OH-terminated amorphous SiO₂ (4.1 OH/nm²), reaction O-H* + (O)2Si(SiCl3)Cl* → (O)3Si(SiCl3)* + HCl (later ligand exchange; following O-H* + Si2Cl6 → O-Si(SiCl3)Cl2* + HCl and then O-H* + O-Si(SiCl3)Cl2* → (O)2Si(SiCl3)Cl* + HCl; the grafted Si is bonded to two O of the surface; SiCl3 = trichlorosilyl), 1.45 nm² simulation cell by rev-vdW-DF2//r2SCAN+rVV10 (remark: r2SCAN+rVV10 missed its lab check on barriers; may be largely strain; one patch of a glass that a learned potential made) -> E_act 2.65 eV, activation energy of the reverse reaction starting from the adsorbed products 0.86 eV